Calculated properties

Q: What does r²SCAN give for silver diffusing interstitially in Ta2AlC (P63/mmc)?
A: The Ag magnetic moment in the lowest-energy configuration is 0 Bohr magnetons, the ΔV_rel (ground state) is 14.9 Å3, the shortest Ag-Al distance in the lowest-energy state is 2.30 Å and the shortest Ag-Ta distance in the lowest-energy state is 2.85 Å.